Calculated properties

- unsupported 6-cation-layer slab model of the rutile (P42/mnm) TiO₂ (110) surface, 2×1 cell, bare, doped with 1 Ca for Ti and 1 O vacancy per 38 Å² cell, dopants in the middle layers: one-shot HSE06 on r2SCAN+rVV10 orbitals and geometries (remark: not checked against measurements) solution energy (taking up rock-salt CaO and giving off rutile TiO2) 1.416 eV per Ca
- amorphous mixed oxide of indium, gallium and zinc in the atomic proportions 1:3:6, O atom (bonded to 2 In and 2 Zn at 2.03 to 2.16 Å), defect-free, quenched sample 6: r2SCAN meta-GGA (remark: such values missed their lab check; a learned potential made the glass; the sign means little, as η is near 1) ¹⁷O quadrupole coupling constant (C_Q) 3.18 MHz, asymmetry η_Q of the quadrupole coupling tensor 0.98